Q: What does r²SCAN+D3(BJ)-ATM give for Pd2AlSn (P21/c) (-1.6% uniaxial strain along [001])?
A: The density of states N(E) averaged over approximately E_F ± 0.4 eV is 0.255 states/eV per atom, the E_strain is 1.546 meV/atom and the uniaxial normal stress (compression negative) is -1.728 GPa.

Q: What does LDA give for TlInCdGeTe4 (I222) (remark: doubtful: it includes the strain energy of another functional's geometry)?
A: The E_f is -0.1 eV/atom.

Q: What does r²SCAN give for Mg2Hg3ZnS6 (P3m1)?
A: The E_f is -0.8 eV/atom.

Task: estimate the HSE result for V7Ag (Im-3m).
Answer: density of states N(E) averaged over approximately E_F ± 0.2 eV 0.942 states/eV per atom

Q: What does HSE give for C6Si3Ta2Ti (#156) (+3% equibiaxial strain in (11-20)) (remark: doubtful: the average over energy may be far from the value at the Fermi level itself, and can even change the other way)?
A: The density of states N(E) averaged over approximately E_F ± 0.4 eV is 0.244 states/eV per atom.

Experiment gives Nb2O5 (orthorhombic, Pbam) a band gap of 3.5 eV.
Q: What does r²SCAN0 give for Nb2O5 (Pbam)?
A: The theoretical direct band gap is 5.068 eV.

Q: What does optB88-vdW give for tetragonal BaO4W ([001], [110] shear strain component = +6.75%)?
A: The theoretical direct band gap is 4.736 eV.

Task: estimate the HSE result for Al5GaN5Sb (#156) (+1.5% equibiaxial strain in (0001)).
Answer: theoretical band gap E_g 0.0 eV

Q: What does r²SCAN give for AgCo4Cu2Ir (#156)?
A: The calculated density is 10.38 g/cm^3, the ⟨d_NN⟩ is 2.418 Å, the cell parameter a is 4.013 Å, the cell length c is 7.599 Å and the first-shell ⟨d⟩ at the Co site is 2.711 Å.

Q: What does PBEsol+SOC give for Br6Na2Ru (#148) (keeping the Ag2RuBr6 lattice)?
A: The density of states N(E) averaged over approximately E_F ± 0.2 eV is 0.536 states/eV per atom, the largest atomic spin magnetic moment is 1.304 Bohr magnetons and the highest atom-resolved orbital moment m_L in absolute value is 0.236 Bohr magnetons.

Task: estimate the LDA result for Hg3S2Se (#186).
Answer: volume 26 Å³/atom

Task: estimate the PET-OMat-S+D3(BJ) (machine-learned potential) result for Ga5In2P7 (#160).
Answer: bulk modulus B 75 GPa

In the lab, Fe0.5Ni0.5 (alloy, Fm-3m) shows an ordered moment of 2.54 μB (single crystal, for Fe, 300 K, disordered, neutron scattering).
Q: What does GGA-PBEsol give for NiFe (P4/nmm)?
A: The density of states N(E) averaged over approximately E_F ± 0.2 eV is 0.943 states/eV per atom, the ⟨v_F⟩ is 2.988 10⁵ m/s, the spin polarisation in the vicinity of the Fermi level is -20.71 % and the largest atomic spin magnetic moment is 2.362 Bohr magnetons.

Task: estimate the r²SCAN result for CdMgSe2 (#164).
Answer: bulk modulus B 67 GPa

Task: estimate the HSE result for AlRuTa (#51).
Answer: volume 15 Å³/atom

Q: What does HSE give for CdHgPb2Se4 (#156)?
A: The theoretical band gap E_g is 1.1 eV.

Q: What does r²SCAN give for AlCaInSe4 (#82)?
A: The volume is 29 Å³/atom.

Task: estimate the r²SCAN result for NbO4Tl (#13).
Answer: theoretical band gap E_g 2.6 eV

Q: What does RPA@r²SCAN give for Hf2Ta2C3 (C2/m)?
A: The E_f is -0.9 eV/atom.

Task: estimate the LDA+SOC result for Fe3Ni5Pt2 (#123).
Answer: density of states N(E) averaged over approximately E_F ± 0.2 eV 1.179 states/eV per atom, largest atomic spin magnetic moment 2.582 Bohr magnetons and highest atom-resolved orbital moment m_L in absolute value 0.064 Bohr magnetons

Q: What does GGA-PBEsol give for ScCo (Cmcm)?
A: The density of states N(E) averaged over approximately E_F ± 0.2 eV is 0.839 states/eV per atom and the ⟨v_F⟩ is 1.664 10⁵ m/s.

Q: What does GGA-PBEsol give for Fe3Ir (P4/mmm) (+3.6% biaxial strain in the (001) plane, other dimensions held)?
A: The net magnetic moment μ is 2.3 Bohr magnetons per atom.

Task: estimate the SCAN result for IrMoScTa (#216) (keeping the TiTaMoIr lattice).
Answer: density of states N(E) averaged over approximately E_F ± 0.2 eV 0.902 states/eV per atom and ⟨v_F⟩ 3.539 10⁵ m/s

Task: estimate the r²SCAN result for Br6CsOs (#166).
Answer: volume 37 Å³/atom